## (111)-oriented ZrVIr surface (space group Amm2)
r2SCAN meta-GGA results
specific surface energy: 2.60 J/m²

## AlRhBr₂Cl₄ (space group P1̄), Be-on-Al substitution (BeAl)
derived from HSE06, and from the study of a defect (r2SCAN+rVV10, against HSE06's band edges, with one trapped carrier's self-interaction removed) results
impurity acceptor level depth, measured from the closest band edge: 1.13 eV

## (130)-oriented BaPtSe₂ surface (space group Cmcm)
r2SCAN+rVV10 results
specific surface energy: 0.61 J/m²

## SnS₂ (space group Pnma)
r2SCAN+rVV10 results
computed E_gap: 1.56 eV
measured: SnS2 (P-3m1): band gap 2.22 eV (single crystal, n-type, grown by chlorine vapor transport)